First-principles data

formula, space group, functional, result
Tl10Hg3Cl16, I4/m, r2SCAN+rVV10, density 6.52 g/cm³; energy above competing phases 9 meV/atom; cohesive energy 2.72 eV/atom
ZnAl2TiN4, P3m1, r2SCAN, volume 10 Å³ per atom
NaB2F7, C2/c, r2SCAN, shear modulus 5.4 GPa; Young's modulus 14 GPa
Co(SO4)F, C2/c, r2SCAN+U, calculated least direct gap 1.31 eV